Task: estimate the rev-vdW-DF2 result for atomic H coadsorbed with 7.8 preadsorbed CO per nm² on Ir(111) (supercell area of 1.03 nm²).
Answer: minimum adsorbate–surface H–Ir distance 1.60 Å